an O vacancy with added N near the interface of orthorhombic Hf0.5Zr0.5O2(100) on amorphous Al2O3, 0.0 Å into the amorphous Al2O3 from interface 1; HSE06 (remark: one site in one model; a metastable level; this method missed its lab check); ε(+3/+2) above the valence band of orthorhombic-phase Hf0.5Zr0.5O2: 1.63 eV
missing oxygen atom with 2 added hydrogen atoms near the interface of o-Hf0.5Zr0.5O2(100) on a-SiO2, within orthorhombic-phase Hf0.5Zr0.5O2 at a distance of 1.8 Å from interface 1; r2SCAN (remark: one site in one model; a metastable level in HSE06; a nearby site is lower; a lower state of another sort isn't counted; the same calculation in HSE06 missed its lab check); ε(+2/+1) above the valence band of orthorhombic-phase Hf0.5Zr0.5O2: 3.69 eV